Simulation summary

Calculations on V6ReOs (P4/mmm) with r²SCAN yield a DOS at the Fermi level (SOC included) of 0.64 per eV per atom.